crystal	space group	method	remark	formation energy per atom [eV atom⁻¹]
sodium bromide (Na2Br3)	R-3c	PET-OMat-S (machine-learned potential)	doubtful: it relaxed to a cell whose proportions differ from the given one's by over 8%	-1.2